{"formula": "CoFe3", "sg": "P4/nmm", "case": "(100) slab, film thickness 4.2 Å", "xc": "PBEsol+DMFT", "calculated energy gap [eV]": 0.00}
{"formula": "Al4Pd3Mn", "sg": "P4/mmm", "case": "(110) slab, film thickness 10.5 Å", "xc": "HSE12", "calculated energy gap [eV]": 0.00}
{"formula": "SrLa2P", "sg": "R3m", "xc": "HISS", "calculated energy gap [eV]": 0.00}
{"formula": "Ni4PdCo2Fe", "sg": "Pmmm", "xc": "r2SCAN-L", "calculated energy gap [eV]": 0.00}
{"formula": "CaNb2O6 (calcium metaniobate)", "sg": "P-31m", "xc": "r²SCAN", "calculated energy gap [eV]": 4.07}
{"formula": "RuPS", "sg": "P21/c", "case": "(100) slab, film thickness 10.7 Å", "xc": "GW (G0W0 from r2SCAN)", "calculated energy gap [eV]": 0.94}
{"formula": "ZnMgLi2Na2Te4", "sg": "Cm", "xc": "PBE0", "calculated energy gap [eV]": 2.68}
{"formula": "Ni3Co", "sg": "Imm2", "case": "(100) slab, film thickness 3.7 Å", "xc": "HSE", "calculated energy gap [eV]": 0.00}